Calculated properties

ZrTaCoSi2 (space group I-4m2) | DFT (PBEsol) | formation energy -0.5 eV per atom
Sc₂Pt₂In (space group P4/mbm) | OFR2 | density of states N(E) averaged over approximately E_F ± 0.4 eV 0.629 states/eV per atom
Sc₂PtPd, (110)-oriented slab, around 9 angstroms thick, outermost palladium swapped out for nickel | HISS+SOC | work function 3.6 eV
Nb₂RhCo₂ (space group P4/mbm), silver incorporated on the rhodium sublattice, substituted fraction x = 1/6 | HSE06 hybrid DFT | density of states N(E) averaged over approximately E_F ± 0.4 eV 0.362 states/eV per atom
Sb₂H₈IBr (space group P4mm) | HSE06+BSE | n(589 nm) with excitonic effects 2.438
HRhS₂ (space group Pmn2₁), 2D sheet, 2L | TM (remark: doubtful) | directionally averaged hole effective mass (harmonic mean) 1.282 mₑ
BaAgCrTe₃ (space group P2₁/m) | DFT (PBEsol) | lowest optical phonon frequency at Γ (imaginary shown as negative) 38.44 1/cm
ScIr₂Ga₄ (space group R3̄m) | PET-MAD-S 1.6 (machine-learned potential) | V/N 16 Å^3/atom
Ag3In2GaSe6 (space group C2), Pb substituting for In (site 1 of 3), 1 in 4 | B3PW91 (remark: doubtful: a missing or small moment may come from starting with too little spin, or none) | theoretical maximum gap around the Fermi energy 0.823 eV | theoretical energy separation between the highest filled and lowest empty states 0.000 eV | total spin magnetic moment of the cell 0.000 μB | largest atomic spin magnetic moment 0.000 μB
NbCrTe₅ (space group P2₁/m), (010) surface, 9.3 Å thin film | HSE06 hybrid DFT (remark: doubtful: the run may have ended in a false, metastable or unconverged electronic or spin state) | net spin moment 0.4 μB/atom
IrNi₃Si₂ (space group Pmc2₁) | TASK | density of states N(E) averaged over approximately E_F ± 0.4 eV 0.266 states/eV per atom
MgRuPb₂O₆ (space group C2/m), antimony incorporated on the lead sublattice, substituted fraction x = 1/6 | mBEEF | density of states N(E) averaged over approximately E_F ± 0.4 eV 0.207 states/eV per atom | electron spin polarization in an energy window around E_F 72.31 % | total spin magnetic moment of the cell 7 μB | largest atomic spin magnetic moment 1.761 μB